DFT results

transition-state theory on optB88-vdW//r2SCAN+rVV10 (no better than guessing on published processes) run on bare W(110) versus amorphous Si2N2O with 1.7 NH2, 3.4 OH and 3.4 NH per nm², initial uptake of tetrakis(dimethylamido)hafnium with no inhibitor, precursor at 10 Pa (remark: r2SCAN+rVV10 missed its lab check on sticking probabilities; first steps on ideal surfaces, not a film's selectivity; one patch of a glass that a learned potential made; the slab has a lower form; this approach missed its lab check on selectivity; uptake on W(110) may be too high) finished: log10 of the uptake rate on W(110) over that on Si2N2O (150 °C) = 0.0, log10 of the uptake rate on W(110) over that on Si2N2O (250 °C) = 0.9, log10 of the uptake rate on W(110) over that on Si2N2O (350 °C) = 2.8
ωB97M-V//ωB97X-D3(BJ) run on gas-phase EI fragmentation ReO2F3 + e⁻ → [ReO2F2]⁺ + F + 2e⁻ (remark: not checked against measurements) finished: thermochemical threshold energy at 0 K = 13.45 eV
r2SCAN+rVV10 run on rearranged configuration of a-Al2O3 with surface OH after HCl adsorption at 7.2 molecules/nm², surface unit cell of 1.11 nm² (remark: a rebuilt layer, which a real surface needn't reach; one patch of a glass that a learned potential made) finished: mean Bader charge before the modification (surface Al bonded to 1 Cl of the added atoms) = 2.58 e, mean Bader charge after the modification (surface Al bonded to 1 Cl of the added atoms) = 2.58 e, mean length of the intact back bonds to O before the modification (surface Al bonded to 1 Cl of the added atoms) = 1.777 Å, mean length of the intact back bonds to O after the modification (surface Al bonded to 1 Cl of the added atoms) = 1.837 Å
ωB97X-D3(BJ) run on gaseous ZnMe(OtBu)⁻, doublet, anion of: (tert-butoxo)(methyl)zinc (remark: the ion is at best metastable) finished: Zn-C distance (center to ligand) = 2.040 Å, Zn-O distance = 1.916 Å, C-Zn-O angle = 127 degrees
r2SCAN run on amorphous Ga2O3 (a-Ga2O3), Ga atom (bonded to 5 O; 3.56 Å from the defect) at interstitial H (charge -1; as a hydroxyl; nearest metals Ga at 2.4 Å, Ga at 2.7 Å, Ga at 3.6 Å, Ga at 3.7 Å and Ga at 3.7 Å) (remark: not checked against measurements; a learned potential made the glass; metals trap two of the electrons, and in HSE06 such forms are almost never as stable as charge +1; without the cell's charged background, about 0.2 eV higher per unit of positive charge; with the core hole its sign may differ) finished: initial-state Ga 1s binding-energy shift (relative to its element's mean in the defect-free film) = -0.01 eV, initial-state Ga 1s binding-energy shift (relative to the same atom without the defect) = 0.11 eV
rev-vdW-DF2//r2SCAN+rVV10 run on bare Ru(0001), reaction Ru(chd)(CO)3 → Ru(chd)(CO)2* + CO* (Ru(chd)(CO)3 = tricarbonyl(1,3-cyclohexadiene)ruthenium) at a full inhibitor layer of pyridine (bound by pyridine → pyridine*; 2.5 per nm²), less one molecule per cell,, 1.57 nm² cell (remark: not checked against measurements; other bonds change too) finished: reaction energy (from the separated reactants to the adsorbed products) = -3.92 eV
harmonic transition-state theory on rev-vdW-DF2 run on decomposition of adsorbed SiCl3OC(CH3)(CHC(CH3)(O)) to adsorbed acetylacetonate and adsorbed SiCl3 on the silicon-terminated (111) surface of NiSi2, acac: acetylacetonate (remark: this method missed its lab check on barriers; a lower, chelated state may have been missed; only an estimate, as no saddle converged) finished: log10 of the forward rate constant in s⁻¹ (200 °C) = 0.9, log10 of the forward rate constant in s⁻¹ (300 °C) = 3.0, log10 of the forward rate constant in s⁻¹ (400 °C) = 4.5
LDA run on Be-doped rock-salt MgO (4 Be replacing Mg in 16 formula units), one special quasirandom structure, stress-free, space group P1, pseudo-cubic axes ordered a ≤ b ≤ c (remark: not checked against measurements) finished: lattice constant a = 4.114 Å, lattice constant b = 4.115 Å, lattice constant c = 4.143 Å, volume per formula unit = 17.52 Å³, largest deviation of a cell angle from 90° = 1.4 degrees
r2SCAN ΔSCF on r2SCAN+rVV10 geometries run on surface-hydroxylated m-HfO2(-111) (2.3 OH_t and 2.3 OH_br per nm²), Cl atom (in C3H7Cl2Si; bonded to Si, and to Hf of the surface) of reacted Si(nPr)Cl3 (split into C3H7Cl2Si (on Hf and O) and Cl (on Hf)), surface coverage 0.76 nm⁻² (remark: its lab check passed, but had no case like this; other products may be lower) finished: core-level Cl 2p3/2 binding energy (from the vacuum level of the adsorbate-free surface, calibrated to one measured line) = 205.04 eV
r2SCAN run on a-InGaZnO (In:Ga:Zn = 10:1:1), In atom (with a share of the trapped electrons; neighbours O at 2.16, 2.22, 2.31 and 2.41 Å; nearest metal In at 3.19 Å; 1.85 Å from the defect) at an O vacancy (charge 0; the missing O was bonded to 3 In; nearest metals In at 1.9 Å, In at 2.0 Å, In at 2.3 Å, In at 3.5 Å and In at 3.8 Å) (remark: a learned potential made the glass; it may ionize in a larger cell) finished: gain of s electrons in the atom's sphere (relative to the same atom without the defect) = 0.15
HSE06-D3(BJ)//r2SCAN+rVV10 run on H-covered Si(001)-2×1, strained by −3.0% in its plane, reaction H* + H* → H2(g) (recombinative desorption) with one atom from each of two neighbouring top atoms that aren't dimerised (SiH-H and SiH-H), surface cell area 2.22 nm² (remark: not checked against measurements) finished: reaction energy (to the separated products) = 0.16 eV, reaction energy (to the adsorbed products, before desorption) = 0.10 eV, desorption energy of the gaseous product = 0.06 eV
rev-vdW-DF2 run on surface reaction CH3NH_ads → CH3N_ads + H_ads on C54-type TiSi2(131) terminated by both Si and Ti atoms (axis convention a < b < c) finished: N-H distance in the transition state (breaking bond) = 1.36 Å, magnitude of the transition state's imaginary frequency (rigid slab) = 1191 cm-1, net Bader charge on the adsorbate in the transition state = -1.20 e, zero-point correction to the forward barrier = -0.19 eV